Calculated properties

crystal, symmetry, theory, result
MnScBr6, C2/m, r2SCAN+U+rVV10, formation enthalpy -1.35 eV/atom
SrPt2P2, P4/nmm, r2SCAN, free-carrier plasma energy without interband screening 4.25 eV; unscreened plasma energy (minimum over polarisation directions) 3.02 eV; lowest bulk plasmon energy 17.20 eV; Q_LSP (−ε′/ε″) at 633 nm 0.40; solar-weighted absorptance of an optically thick sample 45 %; T_lum (film thickness 10 nm) 41 %
Rb2SrCl4, Pbam, r2SCAN+rVV10, electron density-of-states effective mass 0.49 mₑ; CB effective density of states at 300 K 8.6e+18 cm^-3; splitting between the lowest and second-lowest conduction bands 0.59 eV; mh* 4.2 mₑ; mdh* 4.0 mₑ; valence-band effective DOS at 300 K 2e+20 cm^-3
HfCuZnSn, Pmmm, r2SCAN, interband imaginary permittivity ε″ at 3 eV 13; interband imaginary permittivity ε″ at 5 eV 12
TlBa5I4, I4/m, r2SCAN+rVV10, DOS at the Fermi level 0.33 per eV per atom
Sc3Zn3In2, Cmcm, r2SCAN, formation enthalpy -0.38 eV/atom
Zr3Fe2In3, P-62m, r2SCAN, real part of the dielectric function at 633 nm 1.2; ε2 at 633 nm 20
C9H15N5O3, P-1, r2SCAN+rVV10, electron band mass 5.30 mₑ
Y5IrAu4, P4/mmm, r2SCAN, interband imaginary permittivity ε″ at 0.5 eV 85; interband imaginary permittivity ε″ at 0.75 eV 35; interband imaginary permittivity ε″ at 1 eV 19; interband imaginary permittivity ε″ at 1.25 eV 11; interband imaginary permittivity ε″ at 1.5 eV 6.5; interband imaginary permittivity ε″ at 2 eV 6.2
La5TaN6, C2/m, HSE06, calculated SOC-corrected band gap 0.00 eV
Zr6C3ON2, C2/m, r2SCAN, 11 component of the elastic stiffness tensor in Voigt notation 479 GPa; 12 component of the elastic stiffness tensor in Voigt notation 112 GPa; 13 component of the elastic stiffness tensor in Voigt notation 117 GPa; 22 component of the elastic stiffness tensor in Voigt notation 460 GPa; 23 component of the elastic stiffness tensor in Voigt notation 144 GPa; 33 component of the elastic stiffness tensor in Voigt notation 441 GPa
K2FePuO6, Fm-3m, r2SCAN+U, number of electrons in occupied 3p states per K atom 5.9; centroid of the occupied K 3p PDOS (E_VBM = 0) -11.12 eV; number of electrons in occupied 3d states per Fe atom 5.6; centroid of the occupied Fe 3d PDOS (E_VBM = 0) -5.65 eV; number of electrons in occupied 6d states per Pu atom 1.7; centroid of the occupied Pu 6d PDOS (E_VBM = 0) -3.09 eV
RbBiBe2Cl8, R-3, r2SCAN with spin–orbit coupling, spin-orbit-induced spin splitting in the valence band 0.00 meV; valence-band spin-splitting strength αv 0.00 eV Å; energy separation of the spin-split conduction bands 0.00 meV; spin-splitting coefficient αCB 0.00 eV Å
Ta2NbMoTe8, Imm2, HSE06, calculated electronic band gap 0.28 eV
Ti3Zn2N, P4132, r2SCAN, distance between the nearest titanium and nitrogen atoms 2.13 Å; Zn–Zn nearest-neighbor distance 2.51 Å
GdAg3P2S8, C2/c, r2SCAN, Vzz at the Gd nucleus 9.25 ×10²¹ V/m²; Gd-site field-gradient asymmetry parameter 0.68; absolute value of the nuclear quadrupole coupling constant of gadolinium 284 MHz; highest ν_NQR(Gd) 153 MHz; Vzz at the P nucleus 1.35 ×10²¹ V/m²; P-site field-gradient asymmetry parameter 0.40